Calculations on a free pair of neutral lutetium and rhenium atoms (lowest electronic state found, interaction energy divided by the bare nuclear Coulomb repulsion) with scalar-relativistic r2SCAN (remark: not checked against measurements; lacks spin-orbit coupling, which matters here) yield a screening function Φ(R = 1.1 Å) of 0.00219, a screening function Φ(R = 1.2 Å) of 0.00143, a screening function Φ(R = 1.3 Å) of 0.000927, a screening function Φ(R = 1.4 Å) of 0.000587, a screening function Φ(R = 1.5 Å) of 0.000361 and a screening function Φ(R = 1.6 Å) of 0.000215.